When Y on Ta's site in amorphous Ta75Si25 (mean over sites) is calculated with DFT (r2SCAN) (remark: not checked against measurements; a learned potential made the glass; only 1 site gave a value; sites were chosen for an easy hop of the host's atom), the binding energy to a neighbouring Ta vacancy (positive if they attract) is 1.03 eV, the barrier to hop into a neighbouring Ta vacancy is 0.37 eV and the activation energy of the vacancy hop relative to Ta's own (barrier difference less binding) is -1.49 eV. We ran PBEsol on r2SCAN geometries on Cu at an Ta site in a-TaB₂ (mean over sites) (remark: not checked against measurements; a learned potential made the glass; some hops differ from the host atom's; only 2 sites gave a value; sites were chosen for an easy hop of the host's atom) and found that its binding energy to a neighbouring Ta vacancy (positive if they attract) is -0.02 eV. We ran PBEsol on r2SCAN geometries on Ga on Ta's site in amorphous Ir45Ta55 (mean over sites) (remark: not checked against measurements; a learned potential made the glass; only 2 sites gave a value; sites were chosen for an easy hop of the host's atom) and found that its binding energy to a neighbouring Ta vacancy (positive if they attract) is -0.25 eV. When Pd at an Ta site in a-TaB₂ (mean over sites) is calculated with RPBE on r2SCAN geometries (remark: not checked against measurements; a learned potential made the glass; only 2 sites gave a value; sites were chosen for an easy hop of the host's atom), the binding energy to a neighbouring Ta vacancy (positive if they attract) is 0.10 eV and the activation energy of the vacancy hop relative to Ta's own (barrier difference less binding) is -1.82 eV. We ran DFT (r2SCAN) on Li on Ta's site in amorphous Ta39Al14N47 (mean over sites) (remark: not checked against measurements; a learned potential made the glass; sites were chosen for an easy hop of the host's atom) and found that its binding energy to a neighbouring Ta vacancy (positive if they attract) is -0.59 eV, its barrier to hop into a neighbouring Ta vacancy is 0.28 eV and its activation energy of the vacancy hop relative to Ta's own (barrier difference less binding) is -0.83 eV. When K on Ta's site in amorphous Ta50Si20N30 (mean over sites) is calculated with PBEsol on r2SCAN geometries (remark: not checked against measurements; a learned potential made the glass; some hops differ from the host atom's; only 2 sites gave a value; sites were chosen for an easy hop of the host's atom), the binding energy to a neighbouring Ta vacancy (positive if they attract) is 1.29 eV. We ran PBEsol on r2SCAN geometries on Bi at an Ta site in a-Ta₄N (mean over sites) (remark: not checked against measurements; a learned potential made the glass; some hops differ from the host atom's; only 2 sites gave a value; sites were chosen for an easy hop of the host's atom) and found that its binding energy to a neighbouring Ta vacancy (positive if they attract) is 0.59 eV. We ran PBEsol on r2SCAN geometries on Re at an Ta site in a-TaC (mean over sites) (remark: not checked against measurements; a learned potential made the glass; sites were chosen for an easy hop of the host's atom) and found that its binding energy to a neighbouring Ta vacancy (positive if they attract) is -0.19 eV.